Simulation summary

Task: estimate the PBEsol result for a dilute Sr solute in HfTi2C3 [Immm].
Answer: enthalpy of solution of Sr substituting for Hf 5.50 eV, Hf-site substitutional solution enthalpy of Sr at solute saturation 5.62 eV and Sr_Hf defect relaxation volume ΔV_rel 8.9 Å³